Simulation summary

Calculations on a C atom (in C7H12HfN; bonded to 3 H and N; C-N 1.46 Å) of the adsorbed product of the step O-Hf(C5H5)(NMe2)2* + H2 → O-HfH(C5H5)(NMe2)* + HNMe2 (earlier: HfCp(NMe2)3 binds at O-H and loses NMe2 as HNMe2) on SiO2(101) (α-cristobalite, single SiOH: 4.9 nm⁻²) (surface coverage 0.61 nm⁻²) with PBEsol ΔSCF on r²SCAN+rVV10 geometries (remark: its lab check passed, but had no case like this; the product may have lower forms) yield a core-level C 1s binding energy (from the vacuum level of the adsorbate-free surface, calibrated to one measured line) of 291.37 eV.